At the r2SCAN meta-GGA level, V_GaH_2 near the interface of amorphous SiO2 on amorphous InGaZnO4 (2.6 Å into the amorphous InGaZnO4 from interface 1) (remark: one site in one model; the defect moves or rebonds away from this site; includes a wider rearrangement of the stack; an unsure charge correction; not checked against measurements) shows a binding energy against dissociation into 2 free H atoms (positive = bound), with charge +3 conserved of 8.86 eV.